First-principles data

Crystal, Symmetry, Case, Method, Average lateral strain [%]
TiNbMoZn, P4mm, -3% uniaxial deformation along [001], r2SCAN meta-GGA, 0.843
SnGeSi4, P3m1, +0.8% uniaxial deformation along [0001], r2SCAN meta-GGA, -0.135
In2Ga2As3Sb, P3m1, -1.6% uniaxial deformation along [1-100], r2SCAN meta-GGA, 0.411
cassiterite (SnO2), -, -2% uniaxial deformation along [001], r2SCAN meta-GGA, 0.710
MgAl2TiO6, R3, -1.2% uniaxial deformation along [0001], HSE06 hybrid DFT, 0.234
ordered In0.75Ga0.25Se, R3m, +0.8% uniaxial deformation along [11-20], r2SCAN+D3(BJ), -0.228
hcp Ti, -, -1% uniaxial deformation along [0001], DFT (PBEsol), 0.312
Mg2ZnO3, I4/mmm, +1.6% uniaxial deformation along [001], r2SCAN meta-GGA, -0.434
TiSiC2, P-4m2, -1% uniaxial deformation along [001], r2SCAN meta-GGA, 0.327
NbVF6, I4/mmm, +1% uniaxial deformation along [110], DFT (PBEsol), -0.063
BaCu3O4, Cmmm, +1.5% uniaxial deformation along [001], r2SCAN meta-GGA, -0.127
omega-Nb, -, -1.5% uniaxial deformation along [1-100], r2SCAN meta-GGA, 0.461
K2NiF4-type Ba2SnO4, -, -0.5% uniaxial deformation along [001], HSE06 hybrid DFT, 0.148
Sc2InGaO6, P-3m1, -3% uniaxial deformation along [0001], HSE06 hybrid DFT, 0.619
YSi2, P6/mmm, +1.2% uniaxial deformation along [1-100], r2SCAN meta-GGA, -0.936
W2TiSi2C5, R3m, +2% uniaxial deformation along [0001], r2SCAN meta-GGA, -0.478
Bi3SbSe2Te4, R3m, -0.75% uniaxial deformation along [1-100], r2SCAN+D3(BJ), 0.253
SnPt2S4Se2, P3m1, +3% uniaxial deformation along [1-100], r2SCAN+D3(BJ), -1.275
2H-WS2, P63/mmc, +2% uniaxial strain along [1-100], r2SCAN+D3(BJ), -0.359
stannite Cu2CdSnSe4, -, +1.5% uniaxial deformation along [001], r2SCAN meta-GGA, -0.579
VRu2Zn, P4/mmm, -0.5% uniaxial deformation along [110], r2SCAN meta-GGA, 0.167
delafossite CuAlO2, R-3m, +0.8% uniaxial deformation along [11-20], r2SCAN meta-GGA, -0.135
MnPtCu2, I4/mmm, +1.5% uniaxial deformation along [110], r2SCAN meta-GGA, -0.504
VMnGa, I4mm, -0.75% uniaxial deformation along [001], r2SCAN meta-GGA, 0.224
ordered Ge0.5Si0.5C, R3m, -1% uniaxial deformation along [0001], r2SCAN meta-GGA, 0.081
BaPtZnIn, R3m, +1.5% uniaxial deformation along [0001], r2SCAN meta-GGA, -0.281
AgHg2InS4, I-42m, +2% uniaxial deformation along [001], r2SCAN meta-GGA, -0.866
ZrPd2O6, P-31m, -0.5% uniaxial deformation along [1-100], r2SCAN meta-GGA, 0.196
ZnCrF6, R-3, -1.2% uniaxial deformation along [0001], HSE06 hybrid DFT, 0.592
Cu2Ga3, P-3m1, +2.25% uniaxial strain along [0001], r2SCAN meta-GGA, -0.686
In7P2As3Sb2, R3m, -1.5% uniaxial deformation along [1-100], r2SCAN meta-GGA, 0.443
HgGa4Sb4Te, R3m, +1% uniaxial strain along [11-20], r2SCAN meta-GGA, -0.236